[AMSET without the carriers' screening of phonons (r2SCAN's bands fitted to HSE06's, with spin-orbit coupling)] TlAu2InTe4 [I222], temperature: 600, bands: hse06, carriers: holes, doping: 19: Seebeck coefficient calculated with AMSET at 600 K and a hole concentration of 10¹⁹ cm⁻³ = 475 μV/K, maximum p-type power factor at 600 K from AMSET = 18.7 μW/(cm K²), doping-optimised p-type AMSET power factor along the most favourable axis at 600 K = 32.1 μW/(cm K²), AMSET p-type PF_best/PF_worst at 600 K and the optimal doping for the best axis = 4.4, maximum p-type thermoelectric figure of merit at 600 K (assumed κL) = 0.75
[Meep, on r2SCAN with the gap of HSE06] L-FOSb, gap: HSE06, wavelength: 193, period: 100, width: 30, height: 150: wire-grid extinction ratio (ER) at λ = 193 nm = 39.6 dB, transmission of the wire grid at 193 nm = 29 %
[r2SCANh] Rb5SnP3 [Pnma]: mean atomic volume = 36.6 A^3/atom
[r2SCAN] Mn6O12Te(0001) surface [#148]: surface energy σ = 0.37 J/m²
[HSE06] Ir2LuSb2V [#122]: total magnetic moment per atom = 0.00 μ_B/atom
[G0W0 with spin-orbit coupling] Hf2N2O [#1]: calculated bandgap energy = 3.24 eV
[r2SCAN+rVV10] BiTe3Y2 [#115]: ρ = 7.27 g cm⁻³, formation energy with respect to competing phases = 102 meV atom⁻¹, atomization energy per atom = 4.41 eV per atom, D(EF) = 0.14 per eV per atom
[Eliashberg theory (on r2SCAN's linear response, with PBEsol's spin-orbit correction)] BiSc2Se [#166]: product λ⟨ω²⟩ of EPC constant and mean square phonon frequency in r2SCAN, with any SOC correction = 145 meV², Allen–Dynes logarithmic average frequency = 15.4 meV
[r2SCAN] LuP2Ta(10-13) surface [#194]: surface energy σ = 1.46 J/m²
[HSE06] CuN3W2 [#164]: calculated minimum direct band gap = 0.12 eV
[r2SCAN+rVV10] GaGe2OsRe [#107]: ρ = 13.79 g cm⁻³, formation energy with respect to competing phases = 191 meV atom⁻¹, atomization energy per atom = 5.46 eV per atom, D(EF) = 0.13 per eV per atom
[r2SCAN+rVV10] TlNbI3Br2Cl [P1], (010) surface (remark: perhaps lowered by a distortion): surface energy σ = 0.16 J/m²
[PBEsol] BNSc3 [#166]: ρ = 3.60 g cm⁻³, formation energy with respect to competing phases = 22 meV atom⁻¹, D(EF) = 0.71 per eV per atom
[r2SCAN+U] CdIn16Mn7O32 [#5]: calculated Eg^SOC = 0.07 eV
[r2SCAN] Ge13Se3(010) surface [#63]: surface energy σ = 0.27 J/m²
[r2SCAN] Hg2In4MnPb2 [#10]: mean atomic volume = 26.4 A^3/atom